Computed values

With DFT-HSE06, we obtain for a thin film exposing the (101) face of RhAuIn₄ (about 7 Å thick ({111} on the underlying cubic axes)) (remark: doubtful) a work function of 4.05 eV.
With r²SCAN+D3(BJ), we obtain for the BaMo₂F₈ (010) surface in Immm (8.3 Å film) (remark: not the ground state) an electron affinity of 3.38 eV.